{"compound": "Sn3GeTeS3Se4", "system": "two-dimensional structure", "method": "LDA", "remark": "doubtful: the cell and its end members may not have kept one structure", "ΔE_mix vs. isostructural 2D Sn3GeS4Se4 and 2D Sn3GeTe4Se4 [meV atom⁻¹]": -3.342}